HSE06 gives Y6SnSiC2 in Fm-3m a formation enthalpy of -0.68 eV atom⁻¹.
HSE06 predicts that CSi<sub>2</sub> in I4<sub>1</sub>/amd (remark: doubtful: it includes the strain energy of another functional's geometry) has a formation enthalpy of 0.21 eV atom⁻¹.
HSE06 predicts that BaTaO<sub>3</sub> in Pm-3m has a formation enthalpy of -2.93 eV atom⁻¹.
r2SCAN+SOC predicts that W3TeSe8 in R-3m (remark: doubtful: it includes the strain energy of another functional's geometry) has a formation enthalpy of -0.06 eV atom⁻¹.
LDA predicts that RhCu<sub>2</sub>Ga in P4/mmm has a formation enthalpy of -0.33 eV atom⁻¹.
r2SCAN+rVV10 gives InGaSTe in P-3m1 (remark: doubtful: it includes the strain energy of another functional's geometry) a formation enthalpy of -0.46 eV atom⁻¹.
HSE06 gives Cs<sub>2</sub>CaTe<sub>2</sub> in Ibam a formation enthalpy of -1.41 eV atom⁻¹.
r2SCAN gives La<sub>3</sub>Cd<sub>2</sub> in I4/mmm a formation enthalpy of -0.29 eV atom⁻¹.
WC gives Y<sub>2</sub>AlGaO<sub>4</sub>S<sub>2</sub> in I4mm a formation enthalpy of -2.76 eV atom⁻¹.
PBEsol gives Cu<sub>2</sub>CdVS<sub>2</sub>Se<sub>2</sub> in Fmm2 a formation enthalpy of -0.45 eV atom⁻¹.
PET-OMat-S (machine-learned potential) predicts that K<sub>2</sub>NaLiTe<sub>2</sub> in P-4m2 has a formation enthalpy of -1.03 eV atom⁻¹.
HSE06 gives Ba<sub>2</sub>AsTaO<sub>6</sub> in Fm-3m a formation enthalpy of -2.49 eV atom⁻¹.
MACE-MPA-0 (machine-learned potential) gives CoPdB<sub>2</sub> in Amm2 a formation enthalpy of -0.09 eV atom⁻¹.
r2SCAN+SOC predicts that BaSrCu<sub>2</sub>Sb<sub>2</sub> in Imm2 (remark: doubtful: it includes the strain energy of another functional's geometry) has a formation enthalpy of -0.83 eV atom⁻¹.
r2SCAN predicts that TiSnS<sub>3</sub>Se in C2/m has a formation enthalpy of -0.91 eV atom⁻¹.
BLYP predicts that CdPt<sub>2</sub>In in Pmm2 (remark: doubtful) has a formation enthalpy of -0.31 eV atom⁻¹.
PBEsol predicts that Ca<sub>2</sub>Rh in I4/mmm has a formation enthalpy of -0.26 eV atom⁻¹.
PET-MAD-S 1.6 (machine-learned potential) gives GeS2 in Pna21 a formation enthalpy of -0.41 eV atom⁻¹. Experiment gives GeS2 (phase not stated) a formation enthalpy of -125.4 kJ/mol (298 K).
PET-OMAD-S (machine-learned potential) predicts that SrC<sub>2</sub> in P4<sub>2</sub>/mnm (remark: doubtful: it includes the strain energy of another functional's geometry) has a formation enthalpy of 0.14 eV atom⁻¹. When SrC2 (tetragonal, I4/mmm) is measured, the formation enthalpy is -75 kJ/mol (298.15 K).
MS1 predicts that ZrNb<sub>3</sub>O<sub>6</sub> in R-3 has a formation enthalpy of -2.76 eV atom⁻¹.
r2SCAN+SOC gives AgHgPSe<sub>4</sub> in Pc (remark: doubtful: it includes the strain energy of another functional's geometry) a formation enthalpy of -0.20 eV atom⁻¹.
PET-MAD-S 1.6 (machine-learned potential) gives K<sub>2</sub>BaSrI<sub>6</sub> in R3 a formation enthalpy of -2.02 eV atom⁻¹.
r2SCAN predicts that Rh<sub>2</sub>SnPb<sub>3</sub> in Pn-3m has a formation enthalpy of -0.15 eV atom⁻¹.
HSE06 gives LaYCu<sub>2</sub>O<sub>2</sub>Te<sub>2</sub> in P4mm a formation enthalpy of -2.04 eV atom⁻¹.
PBEsol gives MgCd3SeTe3 in P3m1 a formation enthalpy of -0.52 eV atom⁻¹.
TM gives RuGa<sub>2</sub>Al<sub>6</sub> in P-62m a formation enthalpy of -0.21 eV atom⁻¹.
TM gives ZrCuIn<sub>2</sub> in P4/mmm a formation enthalpy of -0.28 eV atom⁻¹.
r2SCAN gives Mo<sub>3</sub>SSe<sub>3</sub>Te<sub>2</sub> in P3m1 (remark: doubtful: it includes the strain energy of another functional's geometry) a formation enthalpy of -0.39 eV atom⁻¹.
SevenNet-0 (machine-learned potential) predicts that La<sub>2</sub>TlO<sub>4</sub>F in C2/m has a formation enthalpy of -2.67 eV atom⁻¹.
LDA gives HfAuIn in F-43m a formation enthalpy of -0.43 eV atom⁻¹.
r2SCAN predicts that CsInBr<sub>3</sub> in Imm2 has a formation enthalpy of -1.54 eV atom⁻¹.
HSE06 predicts that TiTaWMo in Pm (remark: doubtful: it includes the strain energy of another functional's geometry) has a formation enthalpy of -0.04 eV atom⁻¹.